Calculations on monoclinic Y5SiTe5 (C2/m) with r2SCAN+rVV10 yield an average Bader volume of Y of 16.6 Å³, an average Bader volume of Si of 37.3 Å³ and an average Bader volume of Te of 43.3 Å³.
With r2SCAN+rVV10, we obtain for triclinic C13H9N3O6S4 (P-1) an average Bader volume of C of 9.9 Å³, an average Bader volume of H of 5.7 Å³, an average Bader volume of O of 16.0 Å³, an average Bader volume of N of 6.9 Å³ and an average Bader volume of S of 24.5 Å³.